crystal & symmetry & system & theory & remark & result & experiment \\
\hline
intermetallic HfAuIn & P6̄m2, #187 & Mg_In, 1/12 substitution & r2SCAN & doubtful: the cells may differ in a second way, such as a distortion that only some of them made, so their differences needn't come from the stated change & density of states within about 0.4 eV of the Fermi level 0.457 states/eV per atom & - \\
NbWMo2 & F-43m & (110) surface, 6.7 Å film & MS-PBEl & doubtful: it includes the strain energy of another functional's geometry & surface energy 3.1 J/m2 & - \\
TaSi2 & P3112 & Sc substituting for Ta, 1 in 9 & PBEsol & - & substitution energy 0.1 eV & - \\
germanium diarsenide (GeAs₂) & Pbam, #55 & 2D sheet, 2-layer & r²SCAN+D3(BJ) & - & mean electron effective mass 0.19 m_e & - \\
2H-WS2 & P63/mmc & Ru substituting for W, 1 in 8 & rev-vdW-DF2 & doubtful: the moment doesn't fit the electron count, so bands are partly filled on this k-mesh & calculated widest gap near the Fermi level 0.384 eV; calculated gap between filled and empty levels 0.000 eV & undoped WS2 (2H, P63/mmc): band gap = 1.3 eV (indirect) \\
strontium gallium tantalate (Sr₂GaTaO₆) & Fm3̄m, #225 & neutral Vac_O, supercell size: 40 atoms & r2SCAN & - & mean outward shift of the defect site's first shell of neighbours -0.292 Å; largest shift of a host atom 0.584 Å & - \\
KTlCl4 & I41/a & - & PBEsol & - & bulk modulus 13 GPa & - \\
MgCdTeSe & Cc & - & HSE06 & - & mean electron effective mass 0.16 m_e & - \\
intermetallic La₄PtPd₃ & Pmm2, #25 & - & PBEsol & - & elastic Debye temperature 176.8 K & - \\
ordered Cd₀.₄Zn₀.₆S₀.₆Se₀.₄ & R3m, #160 & (112̄0) face, film 4.0 angstroms in thickness & r2SCAN & - & surface energy 0.3 J/m2 & - \\
alpha-Cu₂BaSe₂ & - & (001) face, film 5.3 angstroms in thickness & HSE06 & - & ionization energy 3.9 eV & - \\
TiNiP (titanium nickel phosphide) & Pnma, #62 & (001) face, film 13.7 angstroms in thickness & WC & - & work function 3.4 eV & - \\
intermetallic Rh₃Cu & R3̄m, #166 & (112̄0) face, film 13.3 angstroms in thickness & HSE06 & doubtful: it includes the strain energy of another functional's geometry & surface energy 2.4 J/m2 & - \\
intermetallic Cr₅Fe₃ & Cmmm, #65 & (010) face, film 7.9 angstroms in thickness & r²SCAN+rVV10 & doubtful: the cells may be in different spin or electronic states, so their differences needn't come from the stated change & net magnetic moment 1.0 μB/atom & - \\
MnPd₂O₆ (manganese palladium oxide) & P3̄1m, #162 & - & TASK & - & mean electron effective mass 0.80 m_e & - \\
zeta′-SnAu₅ & - & Bi_Sn, 1/4 substitution & LDA & - & density of states within about 0.4 eV of the Fermi level 0.302 states/eV per atom & - \\
CdGeO3 & C2/c & (001) surface, 10.5 Å film & r2SCAN & - & mean distance to the nearest neighbour 1.833 Å; distance between the film's outermost nuclei 9.547 Å; shortest distance between two atoms 1.706 Å & - \\
ordered Zr₀.₅Ti₀.₅SeTe & P3m1, #156 & Br_Te (next to 3 Ti), 1/8 substitution & LDA & - & density of states within about 0.4 eV of the Fermi level 0.566 states/eV per atom & - \\
TiPt2Zn2 & C2/m & - & PBEsol & - & formation energy -0.6 eV/atom & - \\
intermetallic Nb₂VAu₂ & I4/mmm, #139 & (001) face, film 22.8 angstroms in thickness & r2SCAN & - & mean distance to the nearest neighbour 2.778 Å; distance between the film's outermost nuclei 21.44 Å; shortest distance between two atoms 2.740 Å & - \\
ordered Mg₀.₇₅Cd₀.₂₅Se & P4̄3m, #215 & - & r2SCAN & - & lattice constant a 5.992 Å & - \\
MgCdHgS₃ (magnesium cadmium mercury sulfide) & - & (010)-oriented film, ~8 Å thick ({100} of the parent tetragonal lattice), outermost S replaced by Se & HSE06 & - & electron affinity 3.9 eV & - \\
Ga₂NP & P1, #1 & S_P (site 2 of 2), 1/8 substitution & PBEsol & doubtful: it relaxed to a cell whose proportions differ from the given one's by over 8% & substitution energy -0.1 eV & - \\
Nb4GeC2Sb & P-6m2 & (11-20) surface, 8.2 Å film & HSE06 & doubtful: it includes the strain energy of another functional's geometry & surface energy 2.3 J/m2 & - \\
intermetallic Nb₂RhAl₃ & P6₃/mmc, #194 & - & PBEsol & - & volume 15 Å³/atom & - \\
Sc3RuGa2Al3 & P-62m & - & MACE-MPA-0 (machine-learned potential) & - & bulk modulus 89 GPa & - \\
ordered CdS₀.₅Se₀.₂₅Te₀.₂₅ & Amm2, #38 & neutral S_Te, 32 atoms per supercell, pure elements as reference & PBEsol & - & formation energy -0.7 eV & - \\
Sr₂Cu₂HfSe₅ (strontium copper hafnium selenide) & C2/m, #12 & Co_Cu, 16.7% Co doping & PBEsol & - & net spin moment of the cell 2 μB; largest spin moment on one atom 1.617 μB & - \\
AlGa₆P₂As₅ & Cm, #8 & Zn_Ga (site 6 of 6), 1/12 substitution & LDA & doubtful: it includes the strain energy of another functional's geometry & substitution energy 0.8 eV & - \\
V4Ni2Pd & Cmmm & - & MACE-MPA-0 (machine-learned potential) & - & shear modulus (Hill average) 78.43 GPa; Young's modulus (Hill average) 204.0 GPa; highest zone-centre vibration of the computed cell 352.6 cm⁻¹; energy of mixing from V4Ni3 and V4Pd3 in the P6/mmm structure 7.964 meV/atom; Poisson's ratio (Hill average) 0.300; longitudinal speed of sound in a polycrystal 5.926 km/s & - \\
Zr₃Hf₂C₂N₃ & Cm, #8 & - & SCAN+rVV10 & - & density of states within about 0.4 eV of the Fermi level 0.224 states/eV per atom & - \\
In₄SbSe₃ & I4/mmm, #139 & (100) face, film 11.8 angstroms in thickness & r²SCAN+D3(BJ) & - & surface energy 0.4 J/m2 & - \\